We ran r2SCAN ΔSCF on r2SCAN+rVV10 geometries on an N atom (bonded to 2 C and Al, and to Hf of the surface; one of 2 alike) of intact adsorbed Al(NMe2)3 on hydroxylated m-HfO2(-111) with terminal and bridging OH coverages of 2.3 and 2.3 nm⁻² (coverage = 0.76/nm2) (remark: not checked against measurements) and found that its Eb(N 1s) − Eb(1s of N bonded to 2 C and Al in gaseous Al(NMe2)3) is -0.49 eV, its initial-state part of the N 1s shift (relative to N bonded to 2 C and Al in gaseous Al(NMe2)3) is 0.78 eV and its final-state (screening) part of the N 1s shift (relative to N bonded to 2 C and Al in gaseous Al(NMe2)3) is -1.27 eV.

We ran HSE06 ΔSCF on r2SCAN geometries on a N–vacancy defect pair (N_P–V_P) in cubic InP in F-43m, #216 (charge +3, atom: N with 4 In at 2.16 to 2.29 Å, part of the defect) (remark: such values missed their lab check; one k-point can split like atoms by about 0.3 eV) and found that its N 1s core-level binding energy shift relative to substitutional N on the P site in charge state 0 is 0.81 eV.

We ran PBEsol ΔSCF on r2SCAN geometries on interstitial Ru in wurtzite GaN in P63mc, #186 (charge 0, atom: N with 1 Ru at 1.82 Å and 2 Ga at 1.85 to 1.92 Å, 1.8 Å from the defect) (remark: such values missed their lab check; the ground state's spin is unsure; less sure, as charge may have moved towards the hole) and found that its ΔBE(N 1s) vs. defect-free bulk is -0.61 eV.

When an N atom (bonded to 4 Ga at 1.91 to 2.00 Å; 2.3 Å from the defect's centre; 6.0 Å into the GaN from the interface at the N face (000-1) of GaN) at interstitial H (charge -1; 4.7 Å into the GaN from the interface at the N face (000-1) of GaN) in a stack of Si3N4/GaN (polar faces) is calculated with PBEsol ΔSCF on HSE06 geometries (remark: atoms' shifts narrowly missed their lab check; one small model of the interface), the shift in the nitrogen 1s core-electron binding energy from its mean inside the pristine GaN is -0.55 eV, the ΔE_init(N 1s) relative to the mean binding energy inside defect-free GaN is -0.52 eV and the ΔEB(N 1s), final-state component, referred to the average line inside the GaN in the defect-free structure is -0.03 eV.

When B on N's site next to Mg on B's site in h-BN in P63/mmc (at the measured lattice, charge +3, atom: N with 4 B at 1.55 to 1.57 Å, 1.6 Å from the defect) is calculated with PBEsol ΔSCF on r2SCAN geometries (remark: such values missed their lab check), the ΔBE(N 1s) vs. defect-free bulk is 4.15 eV.

We ran PBEsol ΔSCF on HSE06 geometries on an N atom (bonded to 1 Al at 1.93 Å, 1 Si at 1.97 Å and 3 Ga at 1.97 to 2.31 Å; bonded to the added Si; 3.6 Å into the Al0.25Ga0.75N from the interface at the metal face (0001) of Al0.25Ga0.75N) at a Ga dangling bond (backed by three N) with Si in place of the Ga (charge +2; 1.6 Å into the Al0.25Ga0.75N from the interface at the metal face (0001) of Al0.25Ga0.75N) in a stack of SiO2/Al0.25Ga0.75N (polar faces) (remark: atoms' shifts narrowly missed their lab check; one small model of the interface) and found that its ΔBE (N 1s, same atom, with defect minus without) is 1.43 eV, its N 1s ΔBE, initial-state part (with defect minus without, same atom) is 1.53 eV and its N 1s chemical shift due to final-state effects, relative to the same atom in the defect-free system is -0.10 eV.

When an N atom (in C4H12N2Ti; bonded to 2 C and Ti; accepting an H bond from O; one of 2 alike) of the adsorbed product of the step O-H* + O-Ti(NMe2)3* → (O)2Ti(NMe2)2* + HNMe2 (earlier: Ti(NMe2)4 binds at O-H and loses NMe2 as HNMe2) on hydroxylated hexagonal La2O3(0001) with a surface OH concentration of 10.0 × 10¹⁴ cm⁻² (coverage = 0.83/nm2) is calculated with HSE06 ΔSCF on r2SCAN+rVV10 geometries (remark: not checked against measurements; one of several forms of this termination; the surface is metastable, as it has a lower form; the product may have lower forms; a little less sure, as it converged slowly), the N 1s CLS vs. N bonded to 2 C and Ti in gaseous tetrakis(dimethylamido)titanium(IV) is -1.25 eV.

We ran HSE06 ΔSCF on r2SCAN+rVV10 geometries on an N atom (in C6H16HfN2; bonded to 2 C and Hf) of the adsorbed product of the step O-H* + O-Hf(NEtMe)3* → (O)2Hf(NEtMe)2* + HNEtMe (earlier: Hf(NEtMe)4 binds at O-H and loses NEtMe as HNEtMe) on hydroxylated monoclinic ZrO2(001), with 7.5 bridging OH per nm² (coverage 0.93 per nm²) (remark: not checked against measurements; the product may have lower forms) and found that its ΔBE(N 1s) relative to N bonded to 2 C and 1 Hf in Hf(NEtMe)4(g) is -0.17 eV.

We ran HSE06 ΔSCF on r2SCAN+rVV10 geometries on an N atom (in a molecule with no bond to the surface; bonded to 2 H and C; accepting an H bond from O) of intact adsorbed ethylenediamine on (101) face of alpha-cristobalite SiO2 carrying 4.9 hydroxyls per square nanometre as single silanols (coverage = 0.61/nm2) (remark: not checked against measurements) and found that its core-level N 1s binding-energy shift (relative to N bonded to 2 H and C in gaseous ethylenediamine, a mean over 2 such atoms) is 1.13 eV.

We ran PBEsol ΔSCF on HSE06 geometries on an N atom (bonded to 4 Si at 1.78 to 1.96 Å; 2.1 Å from the defect's centre; 4.1 Å into the amorphous Si3N4 from the interface at the N face (000-1) of Al0.25Ga0.75N) at an N vacancy (charge +3; 4.0 Å into the amorphous Si3N4 from the interface at the N face (000-1) of Al0.25Ga0.75N) in a stack of Si3N4 on the polar faces of Al0.25Ga0.75N (remark: atoms' shifts narrowly missed their lab check; one small model of the interface) and found that its ΔBE (N 1s, same atom, with defect minus without) is 2.54 eV, its N 1s ΔBE, initial-state part (with defect minus without, same atom) is 2.89 eV and its N 1s chemical shift due to final-state effects, relative to the same atom in the defect-free system is -0.35 eV.

We ran r2SCAN ΔSCF on HSE06 geometries on an N atom (bonded to 2 Si at 1.73 to 1.79 Å and 1 Sb at 2.07 Å; bonded to the added Sb; 5.0 Å into the amorphous Si3N4 from the other interface) at a Si dangling bond (backed by three N) with Sb in place of the Si (charge +1; spin moment 1 μB; 6.7 Å into the amorphous Si3N4 from the interface) in a stack of SiO2/Si3N4 (remark: atoms' shifts narrowly missed their lab check; one small model of the interface; the mean of any spin-split line) and found that its N 1s XPS peak shift toward higher binding energy from the average position inside the amorphous Si3N4 before the defect is introduced is 0.33 eV.

We ran RPBE ΔSCF on r2SCAN+rVV10 geometries on an N atom (bonded to H, and to 3 Rh of the surface) of intact adsorbed NH on bare Rh(111) (coverage 1.01 per nm²) (remark: not checked against measurements) and found that its XPS chemical shift of N 1s vs. N bonded to 3 H in NH3(g) (adsorbate-free surface work function added) is -2.83 eV.

We ran PBEsol ΔSCF on r2SCAN geometries on a Be–Ga defect pair (Be_Al–Ga_Al) in w-AlN (charge -1, atom: N with 1 Be at 1.82 Å, 2 Al at 1.86 Å and 1 Ga at 1.93 Å, 1.8 Å from the defect) (remark: such values missed their lab check) and found that its ΔBE(N 1s) vs. defect-free bulk is -0.80 eV.

When an N atom (in C4H12NSi; bonded to 2 C and Si, and to Ta of the surface) of reacted SiMe3(NMe2) (split into C4H12NSi (on Ta), CH2 (on Ta) and H (on Ta)) on bare θ-TaN(0001), ending in Ta (coverage = 1.12/nm2) is calculated with RPBE ΔSCF on r2SCAN+rVV10 geometries (remark: not checked against measurements; the surface is metastable, as it has a lower form; other products may be lower), the core-level N 1s binding-energy shift (relative to N bonded to 2 C and Si in gaseous SiMe3(NMe2), after adding the adsorbate-free surface's work function) is 0.29 eV.

We ran RPBE ΔSCF on r2SCAN+rVV10 geometries on an N atom (in C8H24N4Ta; bonded to 2 C and Ta, and to Ru of the surface; N-C 1.46 Å, N-Ta 2.32 Å, N-surface Ru 2.15 Å) of reacted Ta(NMe2)5 (split into C8H24N4Ta (on Ru) and C2H6N (on Ru)) on uncovered (0001) face of ruthenium (coverage = 0.99/nm2) (remark: not checked against measurements; other products may be lower) and found that its core-level N 1s binding-energy shift (relative to N bonded to 2 C and Ta in gaseous Ta(NMe2)5, a mean over 5 such atoms, after adding the adsorbate-free surface's work function) is 0.56 eV.

When an N atom (bonded to 2 C and Si, and to Cu of the surface) of intact adsorbed SiH3(NEt2) on uncovered (111) face of copper (coverage = 1.14/nm2) is calculated with r2SCAN ΔSCF on r2SCAN+rVV10 geometries (remark: not checked against measurements), the core-level N 1s binding-energy shift (relative to N bonded to 2 C and Si in gaseous SiH3(NEt2), after adding the adsorbate-free surface's work function) is -0.39 eV, the initial-state part of the N 1s shift (relative to N bonded to 2 C and Si in gaseous SiH3(NEt2), after adding the adsorbate-free surface's work function) is 2.19 eV and the final-state (screening) part of the N 1s shift (relative to N bonded to 2 C and Si in gaseous SiH3(NEt2), after adding the adsorbate-free surface's work function) is -2.58 eV.

When an N atom (bonded to 2 N, and to Co of the surface) of intact adsorbed benzotriazole on adsorbate-free CoSi2(111) cut to expose an intact Si-Co-Si sandwich layer (coverage = 0.91/nm2) is calculated with PBEsol ΔSCF on r2SCAN+rVV10 geometries (remark: not checked against measurements), the core-level N 1s binding-energy shift (relative to N bonded to 2 N in gaseous benzotriazole, after adding the adsorbate-free surface's work function) is -0.31 eV.

We ran r2SCAN ΔSCF on HSE06 geometries on an N atom (bonded to 1 H at 1.02 Å and 2 Si at 1.71 to 1.76 Å; 2.9 Å from the defect's centre; 5.6 Å into the amorphous Si3N4 from the other interface) at an N vacancy (charge +1; 3.6 Å into the amorphous Si3N4 from the interface) in a stack of Si3N4/Si(111) stack (remark: atoms' shifts narrowly missed their lab check; one small model of the interface; atoms move off their sites) and found that its ΔBE (N 1s, same atom, with defect minus without) is 1.04 eV.

We ran RPBE ΔSCF on r2SCAN+rVV10 geometries on an N atom (bonded to 2 C and Si, and to Pt of the surface; one of 2 alike) of intact adsorbed SiMe2(NMe2)2 on uncovered (111) face of platinum (coverage = 0.94/nm2) (remark: not checked against measurements) and found that its work-function-corrected N 1s BE shift (adsorbate-free surface Φ added) relative to N bonded to 2 C and Si in gas-phase Me2Si(NMe2)2 is 1.30 eV.

When N on O's site next to Si on Y's site in cubic Y2O3 in Ia-3 (charge 0, on the Y site with 6 O at 2.25 to 2.33 Å, atom: N with 1 Si at 1.74 Å and 3 Y at 2.43 to 2.48 Å, part of the defect) is calculated with HSE06 ΔSCF on r2SCAN geometries (remark: such values missed their lab check), the N 1s core-level binding energy shift relative to substitutional N on the O site in charge state -1 is 1.20 eV.

When an N atom (bonded to 2 C and Hf) of intact adsorbed HfCp(NMe2)3 on bixbyite In2O3 exposing an adsorbate-free (111) plane (coverage = 0.56/nm2) is calculated with HSE06 ΔSCF on r2SCAN+rVV10 geometries (remark: not checked against measurements; at best metastable, as a reacted form is lower), the core-level shift of N 1s, referenced to N bonded to 2 C and Hf in isolated HfCp(NMe2)3, mean of 3 such atoms is -0.11 eV.

When an N atom (bonded to 2 C and Zr) of intact adsorbed Zr(NEtMe)4 on clean (0001) surface of β-Si3N4 (coverage = 0.67/nm2) is calculated with PBEsol ΔSCF on r2SCAN+rVV10 geometries (remark: not checked against measurements; the surface is metastable, as it has a lower form; partly dissociated, with a bond stretched by over 18%), the N 1s core-level shift with respect to N bound to 2 C and Zr in gaseous Zr(NEtMe)4 is 0.67 eV.

When an N atom (in C2H6N; bonded to 2 C, and to Ti of the surface) of the adsorbed product of the step HfCp(NMe2)3 → Hf(C5H5)(NMe2)2* + NMe2* on clean TiN(100) surface (coverage = 0.86/nm2) is calculated with r2SCAN ΔSCF on r2SCAN+rVV10 geometries (remark: not checked against measurements; the program warned about the relaxation's electronic state; the product may have lower forms; the hole is probably overscreened in this small cell), the core-level N 1s binding-energy shift (relative to N bonded to 2 C and Hf in gaseous HfCp(NMe2)3, a mean over 3 such atoms, after adding the adsorbate-free surface's work function) is -2.17 eV and the final-state (screening) part of the N 1s shift (relative to N bonded to 2 C and Hf in gaseous HfCp(NMe2)3, a mean over 3 such atoms, after adding the adsorbate-free surface's work function) is -1.97 eV.

We ran PBEsol ΔSCF on HSE06 geometries on an N atom (bonded to 1 Ge at 1.79 Å and 3 Ga at 1.97 to 2.01 Å; bonded to the added Ge; 1.6 Å into the GaN from the interface at the Ga face (0001) of GaN) at a Ga dangling bond (backed by three N) with Ge in place of the Ga (charge +2; 1.2 Å into the GaN from the interface at the Ga face (0001) of GaN) in a stack of SiO2/GaN (polar faces) (remark: atoms' shifts narrowly missed their lab check; one small model of the interface) and found that its ΔBE (N 1s, same atom, with defect minus without) is 1.91 eV, its N 1s ΔBE, initial-state part (with defect minus without, same atom) is 2.07 eV and its N 1s chemical shift due to final-state effects, relative to the same atom in the defect-free system is -0.16 eV.